First-principles data

Ta2WMo6 [C2/m], ε_[001] = -2%, uniaxial | DFT-r2SCAN | d_max from Mo to its first coordination shell: 2.804 angstrom | average strain perpendicular to the loading direction: 0.650 %
C10H6Cl2N2O4 [P-1], (001) in-plane biaxial strain of +1% | DFT (LDA) | calculated E_g^dir: 1.348 eV
FeCo5Pd [R3m], ε_[11-20] = -0.8%, uniaxial | DFT-r2SCAN | net spin moment: 1.73 Bohr magnetons per atom
Ba2Ga3Al4Ge [P-4m2] | DFT-PBEsol | E_form: -0.40 eV per atom
Ga2Al2NAs3 [P3m1] | PET-OMat-S (machine-learned potential) | E_form: -0.29 eV per atom
delta-AuSn [P63/mmc], -0.75% uniaxial strain along [0001] | LAK | calculated bandgap: 0.00 eV; vs lab value: unstrained AuSn (B8_1, P63/mmc): band gap 0 eV (a metal, no gap)
ordered TiSe1.75Te0.25 [P3m1] | HSE06+D3(BJ) | calculated bandgap: 0.00 eV
Ba5Ga5Sn [P-6m2], (0001) in-plane biaxial strain of +2.4% | SG4 | N(E) within ~0.4 eV of E_F: 0.428 states/eV per atom